{"formula": "Zr6Ir7Ni8Al8", "sg": "Fm-3m", "xc": "GGA-PBE", "net moment [μB per atom]": 0.0}
{"formula": "FeCoS2", "sg": "R-3m", "xc": "GGA-PBEsol", "net moment [μB per atom]": 0.8}
{"formula": "RuNi2Cu2", "sg": "I4/mmm", "xc": "GGA-PBEsol", "net moment [μB per atom]": 0.2}
{"formula": "AuInCr4Se8", "sg": "F-43m", "case": "on the lattice of AuInCr4S8", "xc": "LDA", "net moment [μB per atom]": 0.8}
{"formula": "Cs2KNi2F9", "sg": "P63/mmc", "xc": "PBE+U", "net moment [μB per atom]": 0.4}
{"formula": "Sc2TiBiO6", "sg": "R3", "xc": "GGA-PBEsol", "net moment [μB per atom]": 0.1}
{"formula": "MoVS2Te2", "sg": "P3m1", "case": "under uniaxial strain of +1.5% in the [1-100] direction", "xc": "HSE", "net moment [μB per atom]": 0.2}
{"formula": "KVSn3O8", "sg": "Cm", "xc": "r²SCAN", "net moment [μB per atom]": 0.2}